Computed values

a single Au adatom on diamond(111), with one H on each top C atom was studied in r²SCAN+rVV10, where its closest H separation at the energetically most favourable adsorption site equals 2.26 angstrom, its height h at the preferred adsorption site, above the top atom of the clean surface equals 1.77 angstrom, its QTAIM (Bader) charge at the minimum-energy site equals -0.16 e and its size of the adatom's Hirshfeld spin moment at its lowest-energy binding site equals 0.72 Bohr magnetons.